DFT results

We ran PET-OMat-S+D3(BJ) (machine-learned potential) on rhombohedral Na4BaP2 (space group R-3m) and found that its lowest optical phonon at the zone centre (negative if imaginary) is 70.19 cm⁻¹. When tetragonal Ti2WB2 (space group P4/mbm) is calculated with PET-MAD-S 1.6 (machine-learned potential), the lowest optical phonon at the zone centre (negative if imaginary) is 141.2 cm⁻¹. We ran HSE06 on cubic ordered Sn0.375Si0.625 (space group P-43m) and found that its lowest optical phonon at the zone centre (negative if imaginary) is 75.85 cm⁻¹. When CaMnF6 (space group R-3) (+1.5% biaxial strain in the (0001) plane, other dimensions held) is calculated with HSE06, the lowest optical phonon at the zone centre (negative if imaginary) is 43.02 cm⁻¹. We ran SevenNet-0 (machine-learned potential) on tetragonal ordered Mg0.2Cd0.8O (space group I4/m) (+1% biaxial strain in the (100) plane) and found that its lowest optical phonon at the zone centre (negative if imaginary) is -52.14 cm⁻¹. We ran r2SCAN on MgSc2Se4 (space group I-42m) (on the lattice of MgAl2Se4) and found that its lowest optical phonon at the zone centre (negative if imaginary) is 51.31 cm⁻¹, its mean electronic relative permittivity is 5.667, its long-wavelength refractive index (mean over directions) is 2.381 and its birefringence (extraordinary less ordinary index) is -0.036. We ran PET-OMat-S+D3(BJ) (machine-learned potential) on monoclinic Al2SSeTe (space group Cm) and found that its lowest optical phonon at the zone centre (negative if imaginary) is 47.36 cm⁻¹, its mean lattice thermal conductivity at 300 K is 6.508 W/(m K) and its mean lattice thermal conductivity at 300 K with a single isotope of each element is 6.749 W/(m K). We ran PBEsol on Cd3Zn4Te7 (space group R3m) and found that its lowest optical phonon at the zone centre (negative if imaginary) is 18.49 cm⁻¹. We ran r2SCAN on WAs2 (space group C2/m) (+2.4% biaxial strain in the (010) plane) and found that its lowest optical phonon at the zone centre (negative if imaginary) is 112.5 cm⁻¹. We ran PBEsol on D019 Ni3In (-2.4% uniaxial strain along [1-100], other dimensions held) and found that its lowest optical phonon at the zone centre (negative if imaginary) is 90.10 cm⁻¹. When tetragonal CaCdCu (space group P4/nmm) is calculated with MACE-MPA-0 (machine-learned potential), the lowest optical phonon at the zone centre (negative if imaginary) is 75.84 cm⁻¹. When tetragonal HfAg5 (space group P4/mmm) (+2% biaxial strain in the (001) plane, other dimensions held) is calculated with r2SCAN, the lowest optical phonon at the zone centre (negative if imaginary) is 50.21 cm⁻¹.